Computed values

According to r2SCAN on HSE06 geometries, a vacancy–As defect pair (V<sub>Ga</sub>–As<sub>Ga</sub>) in zinc-blende GaAs in F-43m, no. 216 (charge -2, spin 1/2, about Cs symmetry, nucleus: As with 3 Ga at 2.46 Å and 1 As at 2.58 Å, with the most spin) (remark: the isotropic part lacks core polarization; in a test radical the isotropic part was over 25% off the all-electron value) has a Fermi contact hyperfine constant of ⁷⁵As of 270 MHz and an axial hyperfine interaction parameter b for ⁷⁵As (where A∥ = a + 2b) of 58.6 MHz.